First-principles data

According to MACE-MPA-0 (machine-learned potential), Cd4Mg2S4TeSe in Cm has a Hill shear modulus of 14.35 GPa, a polycrystalline Young's modulus (Hill) of 38.97 GPa, an ω_max(Γ) of the simulation cell of 290.4 1/cm, a mixing enthalpy with respect to P3m1 MgCd2S2Te and P3m1 MgCd2S2Se of 4.895 meV atom⁻¹, a polycrystalline Poisson's ratio ν (Hill average) of 0.357 and an aggregate compressional wave velocity V_P of 3.933 km/s. At the PET-OMat-S (machine-learned potential) level, Rh2LaB2N in I4/mmm shows a Hill shear modulus of 81.81 GPa, a polycrystalline Young's modulus (Hill) of 215.1 GPa, a C11 of 275.9 GPa, a C12 of 151.7 GPa, a C13 of 144.2 GPa and a C33 of 310.1 GPa. According to PET-OMat-S (machine-learned potential), SnCr2Nb6 in Imm2 has a Hill shear modulus of 37.19 GPa, a polycrystalline Young's modulus (Hill) of 103.4 GPa, an ω_max(Γ) of the simulation cell of 240.2 1/cm, a mixing enthalpy with respect to I4/mmm Nb8Sn and I4/mmm Cr8Sn of 19.96 meV atom⁻¹, a polycrystalline Poisson's ratio ν (Hill average) of 0.391 and an aggregate compressional wave velocity V_P of 4.983 km/s. At the PET-MAD-S 1.6 (machine-learned potential) level, Ag2Nb3 in Fmmm shows a Hill shear modulus of 40.67 GPa, a polycrystalline Young's modulus (Hill) of 111.2 GPa, a polycrystalline Poisson's ratio ν (Hill average) of 0.367, an aggregate compressional wave velocity V_P of 4.577 km/s, a polycrystalline shear wave velocity of 2.095 km/s and an elastic Debye temperature θ_D of 269.6 K. At the SevenNet-0 (machine-learned potential) level, NiCaSi2 in P6_3/mmc shows a Hill shear modulus of 20.56 GPa, a polycrystalline Young's modulus (Hill) of 56.33 GPa, a C11 of 120.9 GPa, a C12 of 85.48 GPa, a C13 of 52.26 GPa and a C33 of 73.46 GPa. According to SevenNet-0 (machine-learned potential), Ti2ScYO7 in C2 has a Hill shear modulus of 37.90 GPa, a polycrystalline Young's modulus (Hill) of 103.0 GPa and a polycrystalline Poisson's ratio ν (Hill average) of 0.359. At the MACE-MPA-0 (machine-learned potential) level, HfTi3Cu2 in P4mm shows a Hill shear modulus of 52.44 GPa, a polycrystalline Young's modulus (Hill) of 138.1 GPa, a C11 of 187.4 GPa, a C12 of 72.19 GPa, a C13 of 112.5 GPa and a C33 of 163.5 GPa. According to MACE-MPA-0 (machine-learned potential), InAuPd2Sc4 in R-3m has a Hill shear modulus of 30.07 GPa, a polycrystalline Young's modulus (Hill) of 80.07 GPa, a C11 of 131.3 GPa, a C12 of 62.92 GPa, a C13 of 50.77 GPa and a C33 of 122.1 GPa. According to MACE-MPA-0 (machine-learned potential), Ti2Zr2N3 in C2/m has a Hill shear modulus of 110.6 GPa, a polycrystalline Young's modulus (Hill) of 282.2 GPa, a polycrystalline Poisson's ratio ν (Hill average) of 0.276, an aggregate compressional wave velocity V_P of 7.673 km/s, a polycrystalline shear wave velocity of 4.266 km/s and an elastic Debye temperature θ_D of 609.5 K. At the MACE-MPA-0+D3(BJ) (machine-learned potential) level, CuSc2LuO6 in P-1 shows a Hill shear modulus of 67.01 GPa, a polycrystalline Young's modulus (Hill) of 177.6 GPa, an ω_max(Γ) of the simulation cell of 644.4 1/cm, a mixing enthalpy with respect to P-1 Lu3CuO6 and P-1 Sc3CuO6 of 11.37 meV atom⁻¹, a polycrystalline Poisson's ratio ν (Hill average) of 0.325 and an aggregate compressional wave velocity V_P of 6.444 km/s. At the PET-OMAD-S (machine-learned potential) level, SrLaCuSe3 in P21/m shows a Hill shear modulus of 20.37 GPa, a polycrystalline Young's modulus (Hill) of 52.96 GPa, a polycrystalline Poisson's ratio ν (Hill average) of 0.300, an aggregate compressional wave velocity V_P of 3.614 km/s, a polycrystalline shear wave velocity of 1.932 km/s and an elastic Debye temperature θ_D of 214.9 K. According to PBEsol, ZnCdTe2 in I-42d has a Hill shear modulus of 18.48 GPa, a polycrystalline Young's modulus (Hill) of 48.86 GPa, a C11 of 61.95 GPa, a C12 of 38.29 GPa, a C13 of 37.87 GPa and a C33 of 60.00 GPa. At the PET-OMat-S (machine-learned potential) level, GaIr2TiLa in I-4m2 shows a Hill shear modulus of 22.23 GPa, a polycrystalline Young's modulus (Hill) of 63.11 GPa, a C11 of 154.4 GPa, a C12 of 113.9 GPa, a C13 of 114.0 GPa and a C33 of 189.7 GPa. At the PBEsol level, Cu2ScYO4 in P-3m1 shows a Hill shear modulus of 38.25 GPa, a polycrystalline Young's modulus (Hill) of 104.9 GPa, a C11 of 193.8 GPa, a C12 of 72.85 GPa and a C13 of 102.8 GPa. According to r2SCAN, InKF3 in R-3 has a Hill shear modulus of 8.32 GPa, a polycrystalline Young's modulus (Hill) of 23.13 GPa, a C11 of 63.44 GPa, a C12 of 40.90 GPa, a C13 of 22.24 GPa and a C33 of 37.79 GPa. At the SevenNet-l3i5 (machine-learned potential) level, Cs3Na3As2 in R-3m shows a Hill shear modulus of 5.49 GPa, a polycrystalline Young's modulus (Hill) of 14.35 GPa, a C11 of 18.00 GPa, a C12 of 7.49 GPa, a C13 of 8.70 GPa and a C33 of 29.07 GPa.